DFT results

(110) L21 VNi$_2$Al surface, film 4.1 angstroms in thickness / PBEsol / surface energy σ 2.1 J m⁻²